Simulation summary

TcRu (space group P-6m2) was studied in r2SCAN, where its formation energy per atom equals -0.07 eV atom⁻¹. Hf₂Se (dihafnium selenide) (space group No. 58) was studied in r²SCAN+rVV10, where its formation energy per atom equals -0.89 eV atom⁻¹. Within r2SCAN, TiVB₄ (space group No. 191) is found to have a formation energy per atom of -0.94 eV atom⁻¹. Y₅S₆ (space group No. 12) was studied in r²SCAN+rVV10, where its formation energy per atom equals -2.40 eV atom⁻¹. Within r2SCAN, Sr2AuTaO6 (space group P21/m) is found to have a formation energy per atom of -2.52 eV atom⁻¹. Within PBEsol, Zr₅In₄ (space group No. 193) is found to have a formation energy per atom of -0.34 eV atom⁻¹. FeAl₂O₄ (iron aluminate) (space group No. 141) was studied in r²SCAN+U, where its formation energy per atom equals -2.86 eV atom⁻¹. Experiment gives FeAl2O4 (Fd-3m) a formation enthalpy of -1966.5 kJ/mol. Ba(BF₄)F (space group No. 31) was studied in r2SCAN, where its formation energy per atom equals -3.65 eV atom⁻¹. Within r2SCAN, BaPbSi₂O₆ (space group No. 4) is found to have a formation energy per atom of -2.79 eV atom⁻¹. Within r²SCAN+rVV10, Ba2SrIr (space group Immm) is found to have a formation energy per atom of -0.17 eV atom⁻¹. YVO₂(SeO₃)₂ (space group No. 39) was studied in r²SCAN+rVV10, where its formation energy per atom equals -2.05 eV atom⁻¹. Within r2SCAN, Y₅Ag₂Bi (space group No. 140) is found to have a formation energy per atom of -0.44 eV atom⁻¹.